Calculated properties

crystal & system & theory & remark & total electron-impact ionization cross section at 12 eV [Å²] & total electron-impact ionization cross section at 15 eV [Å²] & total electron-impact ionization cross section at 20 eV [Å²] & total electron-impact ionization cross section at 30 eV [Å²] & total electron-impact ionization cross section at 50 eV [Å²] & total electron-impact ionization cross section at 70 eV [Å²] \\
\hline
gaseous i-C3F7I & name: heptafluoro-2-iodopropane & binary-encounter-Bethe (BEB) theory on Hartree-Fock orbitals with an ωB97M-V threshold & not checked against measurements & 0.575 & 1.60 & 3.25 & 7.30 & 11.9 & 13.7 \\
gaseous S(O)H & name: hydridooxosulfur & binary-encounter-Bethe (BEB) theory on Hartree-Fock orbitals with an ωB97M-V threshold & not checked against measurements & 0.123 & 0.584 & 1.50 & 3.01 & 4.37 & 4.74 \\
gaseous CF3CHF & name: 1,2,2,2-tetrafluoroethyl radical & binary-encounter-Bethe (BEB) theory on Hartree-Fock orbitals with an ωB97M-V threshold & not checked against measurements & 0.0799 & 0.214 & 0.632 & 2.55 & 5.07 & 6.23 \\
gaseous SiBr4 & name: silicon tetrabromide & binary-encounter-Bethe (BEB) theory on Hartree-Fock orbitals with an ωB97M-V threshold & not checked against measurements & 0.526 & 3.10 & 7.87 & 13.5 & 17.5 & 17.8 \\
gaseous SiF3(SMe) & name: trifluoro(methanethiolato)silane & binary-encounter-Bethe (BEB) theory on Hartree-Fock orbitals with an ωB97M-V threshold & not checked against measurements & 0.280 & 0.933 & 2.49 & 5.88 & 9.20 & 10.3 \\
gaseous BH3(PH3) & name: trihydrido(phosphine)boron & binary-encounter-Bethe (BEB) theory on Hartree-Fock orbitals with an ωB97M-V threshold & not checked against measurements & 0.331 & 1.52 & 3.51 & 6.23 & 8.04 & 8.16 \\
gaseous CrCl2 & name: chromium dichloride & binary-encounter-Bethe (BEB) theory on Hartree-Fock orbitals with an ωB97M-V threshold & not checked against measurements; Hartree-Fock's electronic state may differ from DFT's & 0.105 & 1.40 & 3.79 & 6.74 & 9.06 & 9.50 \\
gaseous CH2ClBr & name: bromochloromethane & binary-encounter-Bethe (BEB) theory on Hartree-Fock orbitals with an ωB97M-V threshold & not checked against measurements & 0.374 & 1.68 & 3.98 & 7.04 & 9.39 & 9.74 \\
gaseous CrOCl2 & name: dichlorooxochromium & binary-encounter-Bethe (BEB) theory on Hartree-Fock orbitals with an ωB97M-V threshold & not checked against measurements; its ionization threshold is unsure; Hartree-Fock's electronic state may differ from DFT's & 0.114 & 1.10 & 3.35 & 6.54 & 9.27 & 9.94 \\
gaseous CF3SH & name: trifluoromethanethiol & binary-encounter-Bethe (BEB) theory on Hartree-Fock orbitals with an ωB97M-V threshold & not checked against measurements & 0.137 & 0.562 & 1.55 & 3.77 & 6.20 & 7.12 \\
gaseous GaF3(PMe3) & name: trifluoro(trimethylphosphine)gallium & binary-encounter-Bethe (BEB) theory on Hartree-Fock orbitals with an ωB97M-V threshold & not checked against measurements & 0.132 & 0.507 & 3.09 & 8.24 & 13.5 & 15.2 \\
gaseous ZrF(OH)3 & name: fluorotrihydroxozirconium & binary-encounter-Bethe (BEB) theory on Hartree-Fock orbitals with an ωB97M-V threshold & not checked against measurements; Hartree-Fock's electronic state may differ from DFT's & 0.0298 & 0.459 & 2.12 & 5.14 & 8.14 & 9.36 \\